Computed values

Calculations on TaVN₂ in Imm2 with PBEsol yield a unit-cell edge length a of 2.849 Å, a b-axis lattice constant of 5.506 Å, a cell length c of 4.897 Å, a ρ_calc of 11.24 g/cm3, an average distance from each atom to its closest neighbor of 2.122 Å and a minimum nearest-neighbour distance of 2.122 Å.
With r2SCAN, we obtain for the (100) surface of NaAlGe in P4/nmm (8.4 Å film) (remark: doubtful: it includes the strain energy of another functional's geometry) a γ_surf of 0.64 J m⁻².
Calculations on GaIn3O6 in R3 with vdW-DF-cx yield a volume of 12.3 Å³ per atom.
Calculations on a MoSi2-type Au₂Al(001) slab in I4/mmm (13.1 Å thick film) with PBEsol yield an electronic density of states near the Fermi level (within about 0.2 eV) of 0.265 states/eV per atom.